DFT results

Formula & Symmetry & Case & Theory & Remark & Formation energy [eV/atom] \\
\hline
LiZr$_{3}$O$_{6}$ & Cm & - & r2SCAN meta-GGA & - & -3.37 \\
Au$_{5}$Zn$_{4}$Sn & P4/mmm & - & DFT (PBEsol) & - & -0.18 \\
sodium lanthanum titanate & P4/mmm & - & DFT-LDA & doubtful: it includes the strain energy of another functional's geometry & -3.39 \\
RhBO$_{3}$ & R$\bar{3}$c & - & r2SCAN meta-GGA & - & -1.79 \\
Y$_{3}$Mg$_{4}$Al$_{2}$ & C2/m & - & HSE06 hybrid DFT & - & -0.26 \\
PtNiCu$_{2}$Al$_{6}$ & P3m1 & - & r2SCAN meta-GGA & - & -0.56 \\
SrCa$_{4}$MgS$_{6}$ & C2/m & - & PBEsol+D3 & doubtful: it includes the strain energy of another functional's geometry & -2.25 \\
Fe$_{3}$Co$_{4}$Sn$_{2}$ & P$\bar{3}$m1 & - & DFT (PBEsol) & - & 0.00 \\
Ga$_{6}$AlN$_{2}$Sb$_{5}$ & Cm & - & DFT (PBEsol) & - & 0.01 \\
MgZrPdZn & F$\bar{4}$3m & - & HSE06 hybrid DFT & - & -0.55 \\
Pb$_{4}$V$_{3}$O$_{10}$ & I4/mmm & - & r2SCAN meta-GGA & - & -2.00 \\
PdCo$_{6}$Sn$_{4}$ & P3m1 & - & PET-OMat-S (machine-learned potential) & - & 0.05 \\
MgAgZn$_{2}$Te$_{4}$ & Ama2 & - & r2SCAN meta-GGA & - & -0.50 \\
YTiNO$_{2}$ & I2$_{1}$2$_{1}$2$_{1}$ & - & AM05 & doubtful: it includes the strain energy of another functional's geometry & -2.68 \\
Pt$_{5}$AlGe & P4/mmm & - & DFT (PBEsol) & - & -0.57 \\
Ti2CoAl2 & R3m & - & RPA@PBEsol & doubtful: it includes the strain energy of another functional's geometry & -0.07 \\
MgCd2Zn2O5 & I-4m2 & - & DFT (PBEsol) & - & -1.52 \\
Ti$_{4}$VGa$_{3}$ & I4/mmm & - & HSE06 hybrid DFT & - & -0.45 \\
SmLiO$_{2}$ & R$\bar{3}$m & - & MACE-MPA-0 (machine-learned potential) & - & -2.89 \\
ordered Ba$_{0.5}$Ca$_{0.5}$O & P4/mmm & - & DFT-LDA & - & -2.95 \\
In$_{3}$GaTeSe$_{2}$S & Cm & Cm order with 50% unlike pairs & r2SCAN+D3(BJ) & - & -0.61 \\
Pb$_{2}$CaNAs & P4/mmm & - & BEEF-vdW & - & -0.06 \\
MgY2Zn2Cd2 & P1 & - & r2SCAN meta-GGA & - & -0.33 \\
Be2 Ir1 O6 Zn1 & No. 148 & - & r2SCAN meta-GGA & - & -1.67 \\